We ran TM on Cu4 In2 Mg1 Ti1 (space group P4/mmm) and found that its density of electronic states g(E) within roughly 0.4 eV on either side of the Fermi level is 0.356 states/eV per atom.
We ran r2SCAN+D3(BJ)-ATM+SOC on a neutral Ba vacancy (next to 5 Ag and 2 Ga) in Ba4Ag3Ga (space group Pmm2) (32-atom cell) and found that its density of electronic states g(E) within roughly 0.4 eV on either side of the Fermi level is 0.773 states/eV per atom.
When Cu1 Sc4 Zr1 (space group P4/mmm) is calculated with hybrid DFT (HSE06), the density of electronic states g(E) within roughly 0.4 eV on either side of the Fermi level is 0.842 states/eV per atom.
We ran DFT (PBEsol) on a Fe(W) center (next to 2 Ge and 8 Si) in Ge1 Mo1 Si3 W1 (space group P4/mmm) (1 in 8) and found that its density of electronic states g(E) within roughly 0.4 eV on either side of the Fermi level is 0.180 states/eV per atom, its spin polarization P close to the Fermi level is 5.08 %, its net μ_spin per cell is 1.373 Bohr magnetons and its maximum local spin moment is 1.327 Bohr magnetons.
We ran optB88-vdW on a v(Ge)^{×} center (5-fold site) in Ge2 Ir2 La1 (space group P4/nmm) (30-atom cell) and found that its density of electronic states g(E) within roughly 0.4 eV on either side of the Fermi level is 0.553 states/eV per atom.
When Cu1 Pd1 Ta10 (space group P-1) is calculated with DFT (r2SCAN), the density of electronic states g(E) within roughly 0.4 eV on either side of the Fermi level is 0.778 states/eV per atom and the energy of mixing ΔE_mix (reference states: Ta5Cu and Ta5Pd, both in space group C2/m) is 5.915 meV/atom.
We ran r2SCAN+D3(BJ)-ATM+SOC on a Br(Te) center (site 2 of 2) in In4 Sb1 Te3 (space group I4/mmm) (1 in 12) and found that its density of electronic states g(E) within roughly 0.4 eV on either side of the Fermi level is 0.348 states/eV per atom.
When Ti2Ni-type Hf2Rh is calculated with DFT (LDA), the density of electronic states g(E) within roughly 0.4 eV on either side of the Fermi level is 0.939 states/eV per atom.
We ran DFT (r2SCAN) on a Fe(Pt)^{×} center (next to 6 Fe, 2 Ni and 4 Pt) in Fe5 Ni1 Pt6 (space group Cmmm) (36-atom cell) and found that its density of electronic states g(E) within roughly 0.4 eV on either side of the Fermi level is 0.605 states/eV per atom, its spin polarization P close to the Fermi level is -56.07 %, its net μ_spin per cell is 60.82 Bohr magnetons and its maximum local spin moment is 3.428 Bohr magnetons.
When Au substituting for Ag (next to 2 Ag, 4 Cu, 2 In and 3 Sn) in Ag3Cu2InSn2 (space group Pm) (1 in 12) is calculated with DFT (PBEsol), the density of electronic states g(E) within roughly 0.4 eV on either side of the Fermi level is 0.316 states/eV per atom.
We ran rev-vdW-DF2 on a Sb(Se) center (site 1 of 6) in S1 Se3 Ta1 W1 (space group Cm) (1 in 12) and found that its density of electronic states g(E) within roughly 0.4 eV on either side of the Fermi level is 0.329 states/eV per atom.
We ran DFT (r2SCAN) on Eu1 Sb2 Zn2 (space group P-3m1) (under -2% of biaxial strain in the (0001) plane (on the ordered crystal's own axes)) and found that its density of electronic states g(E) within roughly 0.4 eV on either side of the Fermi level is 0.642 states/eV per atom, its spin polarization P close to the Fermi level is 94.91 % and its maximum local spin moment is 6.896 Bohr magnetons.
We ran SOGGA on Sn3TeSe3 (space group P21/m) and found that its density of electronic states g(E) within roughly 0.4 eV on either side of the Fermi level is 0.375 states/eV per atom.
We ran DFT (PBEsol) on Ag20 Cu1 Pd15 (space group Cm) and found that its density of electronic states g(E) within roughly 0.4 eV on either side of the Fermi level is 0.452 states/eV per atom.
We ran DFT (r2SCAN) on Y2MnGa3 (space group P63/mmc) and found that its density of electronic states g(E) within roughly 0.4 eV on either side of the Fermi level is 0.547 states/eV per atom, its spin polarization P close to the Fermi level is 7.48 % and its maximum local spin moment is 3.823 Bohr magnetons.
We ran HSEsol on Al1 In1 O2 Sr6 (space group Fm-3m) (remark: doubtful: the cells may be in different spin or electronic states, so their differences needn't come from the stated change) and found that its density of electronic states g(E) within roughly 0.4 eV on either side of the Fermi level is 0.553 states/eV per atom.
We ran DFT (PBEsol) on an Au(As) center in enargite Cu3AsS4 (1 in 4) and found that its density of electronic states g(E) within roughly 0.4 eV on either side of the Fermi level is 0.397 states/eV per atom.
We ran hybrid DFT (HSE06) on a Li(Zn) center in Ge1 H6 Zn1 (space group R-3) (1 in 4) and found that its density of electronic states g(E) within roughly 0.4 eV on either side of the Fermi level is 0.090 states/eV per atom.
We ran DFT (r2SCAN) on a v(Ba)^{×} center in Au3 Ba1 Ga2 (space group P6/mmm) (36-atom cell) and found that its density of electronic states g(E) within roughly 0.4 eV on either side of the Fermi level is 0.398 states/eV per atom.
When a v(Ti)^{×} center in Hf2 Te6 Ti1 (space group P-3m1) (36-atom cell) is calculated with rVV10 (remark: doubtful: the average over energy may be far from the value at the Fermi level itself, and can even change the other way), the density of electronic states g(E) within roughly 0.4 eV on either side of the Fermi level is 0.376 states/eV per atom.
We ran MS0 on Hf5Ge3 (space group P63/mcm) and found that its density of electronic states g(E) within roughly 0.4 eV on either side of the Fermi level is 0.468 states/eV per atom.
We ran vdW-DF-cx on LaAg2Sn2 (space group P4/nmm) and found that its density of electronic states g(E) within roughly 0.4 eV on either side of the Fermi level is 0.396 states/eV per atom.
We ran hybrid DFT (HSE06) on a Hg(Al) center (site 1 of 5) in Al3 Ti1 (space group I4/mmm) (4.17% Hg) and found that its density of electronic states g(E) within roughly 0.4 eV on either side of the Fermi level is 0.316 states/eV per atom.
When Au2 Fe1 Pd5 (space group I4/mmm) is calculated with HISS, the density of electronic states g(E) within roughly 0.4 eV on either side of the Fermi level is 0.452 states/eV per atom and the maximum local spin moment is 3.956 Bohr magnetons.
We ran DFT (r2SCAN) on Pd1 Sc1 Si1 (space group P31m) and found that its density of electronic states g(E) within roughly 0.4 eV on either side of the Fermi level is 0.494 states/eV per atom.
We ran MS0 on Ti3Sn6S6PSe11 (space group Cm) and found that its density of electronic states g(E) within roughly 0.4 eV on either side of the Fermi level is 0.373 states/eV per atom.
When a v(Al)^{×} center in Al2 C4 Ta5 Ti1 (space group P-3m1) (48-atom cell) is calculated with DFT (PBEsol), the density of electronic states g(E) within roughly 0.4 eV on either side of the Fermi level is 0.335 states/eV per atom.
When an In(Ga) center in Ga1 Si1 Sr1 (space group P-6m2) (1 in 8) is calculated with hybrid DFT (HSE06), the density of electronic states g(E) within roughly 0.4 eV on either side of the Fermi level is 0.306 states/eV per atom.
When a Ga(i)^{×} center in Ba2 Ga1 Si3 (space group Fmmm) (24-atom cell) is calculated with hybrid DFT (HSE06), the density of electronic states g(E) within roughly 0.4 eV on either side of the Fermi level is 0.433 states/eV per atom.
When Ti5GaSi2 (space group I4/mcm) is calculated with optPBE-vdW, the density of electronic states g(E) within roughly 0.4 eV on either side of the Fermi level is 1.136 states/eV per atom.
When a neutral Sn vacancy (14-fold site) in Nb4Sn3 (space group I4/mmm) (35-atom cell) is calculated with AM05, the density of electronic states g(E) within roughly 0.4 eV on either side of the Fermi level is 0.645 states/eV per atom.
We ran rMS-RPBEl on a P(C) center (next to 4 Sn) in C1 Ge3 Si2 Sn2 (space group Cmm2) (25% P) and found that its density of electronic states g(E) within roughly 0.4 eV on either side of the Fermi level is 0.100 states/eV per atom.